Calculated properties

Crystal & Space group & Case & Functional & Remark & Result \\
\hline
tetragonal Pt$_{3}$Cu$_{2}$Al$_{10}$ & I4/mmm & neutral Al$_{\mathrm{Pt}}$ (site 1 of 2), pure-element reservoirs, 30-atom supercell & SevenNet-0 (machine-learned potential) & - & formation energy E$_{f}$ 3.1 eV \\
trigonal sodium hexachloromolybdate(III) & P-31c & neutral V$_{\mathrm{Cl}}$, supercell size: 40 atoms & BEEF-vdW & - & total spin moment m$_{s}$ of the cell 13 μ_B; largest single-site spin moment (m$_{max}$) 3.098 μ_B \\
hexagonal SrPdP & P6$_{3}$/mmc & - & optB88-vdW & doubtful & DOS near E$_{F}$ (about ±0.4 eV) 0.535 states/eV per atom \\
hexagonal Hf$_{3}$PdNi$_{2}$Al$_{3}$ & P-62m & - & PBEsol & - & enthalpy of formation -0.7 eV atom⁻¹ \\
tetragonal Sc$_{4}$HfRu & P4/mmm & - & MS-B86bl & - & DOS near E$_{F}$ (about ±0.2 eV) 0.928 states/eV per atom \\
trigonal CoNi$_{3}$Cu$_{2}$ & P-3m1 & - & HSE06 & - & net magnetic moment μ 0.7 μB/atom \\
Ta2Mn & I4/mmm & - & LDA & - & theoretical band gap E$_{g}$ 0.0 eV \\
orthorhombic YWN$_{3}$ & Ama2 & (0 1 0) slab, 7.2 Å thick film & optPBE-vdW & - & electron affinity χ 3.1 eV \\
orthorhombic TaW$_{3}$ & Immm & (0 1 0) slab, 4.5 Å thick film & PBEsol & - & vacuum work function 4.7 eV \\
monoclinic Sn$_{2}$Si$_{5}$ & C2/m & - & PBEsol & - & lowest zone-center optical phonon frequency (negative if imaginary) 53.27 1/cm \\
Ba2Ag3In6 & P-62m & (10-10) surface, 22.3 Å film & WC & doubtful & DOS near E$_{F}$ (about ±0.2 eV) 0.424 states/eV per atom \\
monoclinic Tl$_{2}$HfSe$_{3}$ & P2$_{1}$/m & (0 1 0) slab, 4.0 Å thick film & LDA & - & IP 5.6 eV \\
Sr2MgPd3Ge4 & C222 & La substituting for Sr, 1 in 6 & PBEsol & - & DOS near E$_{F}$ (about ±0.4 eV) 0.480 states/eV per atom \\
tetragonal europium hydride chloride & P4/nmm & La$_{\mathrm{Eu}}$, 1 in every 8 substituted & PBEsol & doubtful & total spin moment m$_{s}$ of the cell 49.11 μ_B; largest single-site spin moment (m$_{max}$) 6.635 μ_B \\
orthorhombic Ti$_{5}$MnIr$_{6}$ & Immm & - & r2SCAN & - & DOS near E$_{F}$ (about ±0.4 eV) 0.585 states/eV per atom; spin polarization P close to the Fermi level -15.20 %; largest single-site spin moment (m$_{max}$) 3.861 μ_B \\
hexagonal WNi$_{7}$ & P-6m2 & Pd$_{\mathrm{Ni}}$ (site 3 of 3), 1 in every 21 substituted & WC & - & DOS near E$_{F}$ (about ±0.4 eV) 1.298 states/eV per atom \\